[RPBE//rev-vdW-DF2] reaction Rh(EtCp)(cod)* → Rh(EtCp)* + cod* on Rh(111), cod: 1,5-cyclooctadiene (remark: this method puts whole depositions too far uphill): ΔrE for separately adsorbed species = -0.60 eV
[r2SCAN] amorphous In-Ga-Zn oxide (In:Ga:Zn = 2:2:1), O atom (bonded to 2 Ga and 1 Zn; 3.52 Å from the defect) at interstitial H (charge -1; as a hydroxyl; nearest metals Zn at 2.5 Å, Ga at 2.5 Å, In at 2.7 Å, Ga at 2.8 Å and Ga at 2.8 Å) (remark: not checked against measurements; a learned potential made the glass; metals trap two of the electrons, and in HSE06 such forms are almost never as stable as charge +1; without the cell's charged background, about 0.2 eV higher per unit of positive charge; with the core hole its sign may differ): initial-state chemical shift of the O 1s binding energy from its mean in the defect-free film = -0.01 eV, initial-state O 1s core-level binding energy shift relative to the same atom in the defect-free structure = -0.18 eV
[transition-state theory on HSE06-D3(BJ)//r²SCAN+rVV10] amorphous SiO2 with 4.1 OH/nm², reaction O-H* + MoO2Cl2 → O-MoO2Cl* + HCl at a full inhibitor layer of acetic acid (bound by AcOH + OH* → C2H3O2* + H2O; 3.4 per nm²), cell footprint 1.45 nm², gas pressure set to 10 Pa (remark: not checked against measurements; one patch of a glass that a learned potential made; the slab has a lower form; with estimated vibrations): log10 of the net turnover frequency in s⁻¹ at 250 °C, neglecting competing reactions = -7.1, log10 of the net turnover frequency in s⁻¹ at 400 °C, neglecting competing reactions = -5.7, log10 of the net turnover frequency in s⁻¹ at 550 °C, neglecting competing reactions = -4.8
[r2SCAN] In-Ga-Zn oxide (amorphous, 5:1:3 metal atomic ratio), In atom (bonded to 6 O; to 5 O without the defect; 2.72 Å from the defect) at interstitial H (charge -1; as a hydroxyl; nearest metals Zn at 2.4 Å, Zn at 2.4 Å, In at 2.7 Å, In at 2.7 Å and Ga at 2.7 Å) (remark: not checked against measurements; a learned potential made the glass; it may ionize in a larger cell; metals trap two of the electrons, and in HSE06 such forms are almost never as stable as charge +1; without the cell's charged background, about 0.2 eV higher per unit of positive charge; with the core hole its sign may differ): initial-state chemical shift of the In 1s binding energy from its mean in the defect-free film = 0.30 eV, initial-state In 1s core-level binding energy shift relative to the same atom in the defect-free structure = 0.33 eV
[r2SCAN] amorphous InGaZnO4 of low density (5.53 g/cm³), Zn atom (neighbours O at 1.97, 2.00, 2.02, 2.08 and 2.27 Å; nearest metal Ga at 2.77 Å; 2.77 Å from the defect) at interstitial H (charge 0; as H on metal; nearest metals Zn at 1.8 Å, Zn at 1.8 Å, Zn at 2.8 Å, Ga at 3.1 Å and Ga at 3.1 Å) (remark: a learned potential made the glass; the structure isn't a minimum in HSE06; this form is never the stable one in HSE06): atomic s spin population ρs in the PAW sphere = -0.002 electrons, α minus β p-electron population in the atom's PAW sphere = -0.002 electrons, d-orbital spin population in the atom's PAW sphere = 0.003 electrons
[ωB97M-V without VV10//ωB97X-D3(BJ)] gaseous SiMe2(OSiMe3)2, name: octamethyltrisiloxane: dipole moment = 0.19 D, mean static electronic polarisability = 25.9 Å^3
[r2SCAN] W2N (fcc metal with ordered N in half of its octahedral holes)(001) / bcc W(110) junction, written bottom/top, 3:8 surface unit cells matched, mismatch strain up to 2.3%, each crystal twisted by 8° from the previous one (close-packed rows) (remark: this method missed its lab check; an idealized interface; it has moments that may be an artifact; a lower structure may exist): work of adhesion of W on W2N = 5.05 J/m2
[PBEsol] polar orthorhombic (Pca21) HfO2 with Y on 12.5% of the cation sites, Si on 6.25% of the cation sites and compensating vacancies on 3.12% of the O sites, stress-free, one quasi-random Hf26Y4Si2O62 cell, single domain, axis 1 the long one and 3 along the polarization as counted from fluorite (remark: not checked against measurements; the polar phase is strongly distorted): elastic constant C44 = 63 GPa, elastic constant C55 = 50 GPa, elastic constant C66 = 85 GPa